Calculated properties

1. 4H-SiC [P6$_{3}$mc], Ca-for-Si substitution, 4H polytype, charge +1, spin 3/2, on the quasi-cubic site of Si, about Cs symmetry, nucleus: C with 3 Si at 1.85 to 1.86 Å and 1 Ca at 2.25 Å, with the most spin, mean of 2 alike: DD-PBE0 on HSE06 geometries (remark: a state with opposed spins is lower; the ground state is unsure) ¹³C Fermi contact term a 14.7 MHz, ¹³C anisotropic hyperfine parameter b (A∥ = a + 2b) 17.3 MHz, local spin population from Voronoi analysis 0.544 electrons